Computed values

## CH2OH adsorbed on Ru(10-15) precovered with 2.4 Me-amd per nm², 1.69 nm² cell, Me-amd: N,N'-dimethylacetamidinate
rev-vdW-DF2 results
net Bader charge on the adsorbate: -0.30 e
work function change on adsorption: 0.02 eV
highest harmonic wavenumber of the adsorbate: 3309 cm-1

## atomic H adsorbed on Al/Ni-terminated NiAl(110) precovered with 12.8 H per nm², 0.94 nm² cell
rev-vdW-DF2 results
net Bader charge on the adsorbate: -0.57 e
work function change on adsorption: 0.01 eV
highest harmonic wavenumber of the adsorbate: 1438 cm-1

## adsorbed cyclo[C(CH2)CHCCHCH] on Al-terminated ZrAl3(110) in the D0₂₃ structure
rev-vdW-DF2 results
net Bader charge on the adsorbate: -2.27 e
work function change on adsorption (one adsorbate per 1.47 nm²): -0.10 eV
highest harmonic wavenumber of the adsorbate: 3104 cm-1

## Ir(PF3) on IrSi(011) (axes b < a < c), Si termination, precovered with 10.2 P per nm², A = 1.57 nm²
rev-vdW-DF2 results
net Bader charge on the adsorbate: -0.42 e
work function change on adsorption: 0.27 eV
highest harmonic wavenumber of the adsorbate: 826 cm-1